## orthorhombic OsP2(101)/monoclinic Ga2O3(100) interface
r2SCAN+rVV10 results
ideal work of separation (W_sep): 0.885 J/m²
minimum interfacial distance: 1.84 angstrom
interface dipole: 1.09 eV